| Formula | Space group | Theory | Result |
|---|---|---|---|
| Na3ScPu2Se6 | C2/m | r2SCAN+rVV10 | mean Bader effective charge QB of Na 0.86 e; mean Bader effective charge QB of Sc 1.82 e; mean Bader effective charge QB of Pu 1.72 e; mean Bader effective charge QB of Se -1.31 e |
| Sc5Si2Sb2 | Cmce | DFT (r2SCAN) | mean Bader effective charge QB of Sc 1.49 e; mean Bader effective charge QB of Si -2.00 e; mean Bader effective charge QB of Sb -1.72 e |
| SrZrSi2O7 | #14 | DFT (r2SCAN) | mean Bader effective charge QB of Sr 1.69 e; mean Bader effective charge QB of Zr 2.77 e; mean Bader effective charge QB of Si 3.32 e; mean Bader effective charge QB of O -1.59 e |
| Na4La2Br9 | #165 | r2SCAN+rVV10 | mean Bader effective charge QB of Na 0.88 e; mean Bader effective charge QB of La 1.78 e; mean Bader effective charge QB of Br -0.78 e |
| CaVAs2O7 | #14 | r2SCAN+U | mean Bader effective charge QB of Ca 1.66 e; mean Bader effective charge QB of V 2.15 e; mean Bader effective charge QB of As 2.34 e; mean Bader effective charge QB of O -1.21 e |
| CsCl-type PuRu | - | DFT (r2SCAN) | mean Bader effective charge QB of Pu 1.01 e; mean Bader effective charge QB of Ru -1.01 e |
| Fe6IrGe | #166 | DFT (r2SCAN) | mean Bader effective charge QB of Fe 0.27 e; mean Bader effective charge QB of Ir -1.22 e; mean Bader effective charge QB of Ge -0.41 e |
| V2Cr4Zn3C3 | C2/c | DFT (r2SCAN) | mean Bader effective charge QB of V 1.25 e; mean Bader effective charge QB of Cr 0.91 e; mean Bader effective charge QB of Zn -0.40 e; mean Bader effective charge QB of C -1.64 e |